{"compound": "InGa2AsSb2", "space_group": "I-4m2, #119", "method": "DFT (r2SCAN)", "remark": "without LO-TO splitting", "highest Γ-point phonon frequency [cm-1]": 234}
{"compound": "Mg2Pb2SSe3", "space_group": "P3m1, #156", "system": "on the lattice of Mg2Cd2SSe3", "method": "PET-OMat-S+D3(BJ) (machine-learned potential)", "remark": "without LO-TO splitting", "highest Γ-point phonon frequency [cm-1]": 371}
{"compound": "Hf4V2CN", "space_group": "P-3m1, #164", "method": "MACE-MPA-0 (machine-learned potential)", "remark": "without LO-TO splitting", "highest Γ-point phonon frequency [cm-1]": 460}
{"compound": "In4TeSe2S", "space_group": "Cm, #8", "method": "rVV10", "remark": "without LO-TO splitting", "highest Γ-point phonon frequency [cm-1]": 246}
{"compound": "SeTe2", "space_group": "P1, #1", "system": "+0.5% biaxial strain in the (001) plane", "method": "DFT (LDA)", "remark": "without LO-TO splitting", "highest Γ-point phonon frequency [cm-1]": 160}
{"compound": "TiCu2Al", "space_group": "P4/mmm, #123", "method": "DFT (PBEsol)", "remark": "without LO-TO splitting", "highest Γ-point phonon frequency [cm-1]": 329}
{"compound": "BaSrScAsO6", "space_group": "F-43m, #216", "method": "DFT (r2SCAN)", "remark": "without LO-TO splitting", "highest Γ-point phonon frequency [cm-1]": 761}
{"compound": "Hf2TiSe6", "space_group": "C2/m, #12", "method": "rVV10", "remark": "without LO-TO splitting", "highest Γ-point phonon frequency [cm-1]": 246}
{"compound": "ZrCu2Cd", "space_group": "Fm-3m", "system": "on the lattice of ZrCu2Ga", "method": "hybrid DFT (HSE06)", "remark": "without LO-TO splitting", "highest Γ-point phonon frequency [cm-1]": 232}
{"compound": "InAl4N3As2", "space_group": "I-4m2, #119", "method": "DFT (r2SCAN)", "remark": "without LO-TO splitting", "highest Γ-point phonon frequency [cm-1]": 630}
{"compound": "NaIrSe2", "space_group": "R-3m, #166", "method": "PET-OMAD-S (machine-learned potential)", "remark": "without LO-TO splitting", "highest Γ-point phonon frequency [cm-1]": 213}
{"compound": "Pb4CGe3", "space_group": "P-4m2", "system": "-3% biaxial strain in the (001) plane", "method": "hybrid DFT (HSE06)", "remark": "without LO-TO splitting", "highest Γ-point phonon frequency [cm-1]": 425}